Computed values

We ran hybrid DFT (HSE06) on a neutral V<sub>Zr</sub> center in ordered Zr<sub>0.5</sub>Ti<sub>0.5</sub>Zn<sub>2</sub> [No. 216] (periodic cell with 24 atoms) (remark: doubtful) and found that its total spin moment per cell is 8.565 μ_B.
We ran r2SCAN+D3(BJ) on a Cu<sub>Zn</sub> center in beryllium zinc selenide Be<sub>3</sub>ZnSe<sub>4</sub> [No. 215] (1 out of 8) and found that its total spin moment per cell is 1 μ_B and its largest on-site spin moment is 0.290 μ_B.
We ran MS0 on a Zn<sub>Pb</sub> center in pyrite-type PbO<sub>2</sub> (12.5% Zn substitution) and found that its total spin moment per cell is 2.074 μ_B and its largest on-site spin moment is 0.243 μ_B.
We ran DFT-PBEsol on a neutral Ag<sub>Cr</sub> center in silver chromium titanium sulfide AgCrTiS<sub>4</sub> [No. 24] (periodic cell with 28 atoms) (remark: doubtful: the moment doesn't fit the electron count, so bands are partly filled on this k-mesh) and found that its total spin moment per cell is 8.347 μ_B and its largest on-site spin moment is 2.638 μ_B.
We ran DFT-PBEsol on a Rh<sub>Ta</sub> center in LiNbO3-type LiTaO<sub>3</sub> (1 out of 8) and found that its total spin moment per cell is 1.999 μ_B and its largest on-site spin moment is 0.977 μ_B.
When a neutral V<sub>Ba</sub> center in barium scandium bismuth oxide Ba<sub>2</sub>ScBiO<sub>6</sub> [No. 148] (periodic cell with 30 atoms) is calculated with DFT (LDA) (remark: doubtful: the moment doesn't fit the electron count, so bands are partly filled on this k-mesh), the total spin moment per cell is 1.337 μ_B and the largest on-site spin moment is 0.241 μ_B.
When a neutral F vacancy (site 1 of 4) in Ge2OF4 [Cc] (28-atom cell) is calculated with r2SCAN+rVV10, the total spin moment per cell is 1 μ_B.
When a Re<sub>Hg</sub> center in wurtzite-stannite Cu<sub>2</sub>HgSiS<sub>4</sub> (1 out of 4) is calculated with HLE17, the total spin moment per cell is 1.002 μ_B and the largest on-site spin moment is 0.616 μ_B.
When a neutral V<sub>Zn</sub> center (site 1 of 4) in Zn<sub>6</sub>S<sub>5</sub>Te [No. 146] (periodic cell with 24 atoms) is calculated with WC (remark: doubtful: the moment doesn't fit the electron count, so bands are partly filled on this k-mesh), the total spin moment per cell is 1.037 μ_B and the largest on-site spin moment is 0.194 μ_B.
We ran DFT (LDA) on a Ta<sub>Mo</sub> center (site 3 of 3) in ordered W<sub>0.25</sub>Mo<sub>0.75</sub>SeTe [No. 25] (1 out of 6) (remark: doubtful: the moment doesn't fit the electron count, so bands are partly filled on this k-mesh) and found that its total spin moment per cell is 0.658 μ_B and its largest on-site spin moment is 0.126 μ_B.
When a Ti<sub>Ga</sub> center in wurtzite GaAs [No. 186] (1 out of 24) is calculated with r2SCAN+D3(BJ), the total spin moment per cell is 1 μ_B and the largest on-site spin moment is 0.809 μ_B.
We ran DFT (r2SCAN) on a Pt<sub>Cu</sub> center in strontium copper oxide SrCu<sub>2</sub>O<sub>4</sub> [No. 88] (1 out of 8) and found that its total spin moment per cell is 1 μ_B and its largest on-site spin moment is 0.419 μ_B.